With r²SCAN+rVV10, we obtain for a Ca substitutional on Zr (CaZr) in 1T-zirconium(IV) telluride (1 in 9) (remark: doubtful) a near-Fermi-level density of states (DOS, window half-width ≈ 0.4 eV) of 0.257 states/eV per atom.
With r2SCAN meta-GGA, we obtain for NbPd5Al (P4/mmm, no. 123) a lattice parameter along the a axis of 3.978 Å and a cell parameter along the c axis of 6.884 Å.
Calculations on neutral antisite Nb on the Mo sublattice (NbMo) in Nb2MoSe6 (P-1, no. 2) (36-atom cell) with r2SCAN meta-GGA yield a near-Fermi-level density of states (DOS, window half-width ≈ 0.4 eV) of 0.336 states/eV per atom.
Calculations on a neutral Zr vacancy (site 3 of 3) in Zr5C4N (C2/m) (30-atom cell, from the pure elements) with r2SCAN meta-GGA yield a formation energy of 9.04 eV.
Calculations on Mn8Os2SiGe (C2/m) with DFT (PBEsol) (remark: doubtful: it relaxed to a cell whose proportions differ from the given one's by over 8%) yield a mixing energy relative to Mn4OsGe and Mn4OsSi in the Cmmm structure of 1.695 meV per atom, a Voigt-Reuss-Hill Poisson ratio ν_VRH of 0.321, a vL (polycrystal) of 5.281 km/s, a speed of sound (shear waves, polycrystal) of 2.709 km/s and a Debye temperature from elastic constants of 397.5 K.
Calculations on TiV3Ru8Ni4 (I4/mmm) with r²SCAN+rVV10 yield an average volume per atom of 12.6 Å3/atom.
With DFT (PBEsol), we obtain for the MgLa3Al(001) surface (Cmcm, no. 63) (5.4 Å film) a work function Φ of 3.17 eV.
With PET-OMAD-S (machine-learned potential), we obtain for an Al substitutional on Zn (AlZn) in Ca2Cu4ZnGe3 (P-4m2, no. 115) (1 in 4) a substitution energy of -0.30 eV.
With rVV10, we obtain for USOCl2 (R3m, no. 160) (remark: doubtful) an effective mass of electrons of 6.87 m_0.
With PET-MAD-S 1.6 (machine-learned potential), we obtain for the (110) surface of HfAg4Zn5 (P4/mmm) (6.5 Å film) a surface energy σ of 1.19 J/m2.
With HSE06 hybrid DFT, we obtain for a Na substitutional on Al (NaAl) in Pt2CuAl (P4/mmm, no. 123) (1 in 8) a substitution energy of 2.73 eV.
With DFT (PBEsol), we obtain for the Zr3NiCu2Al3(10-10) surface (P-62m, no. 189) (16.9 Å film) a work function Φ of 3.48 eV.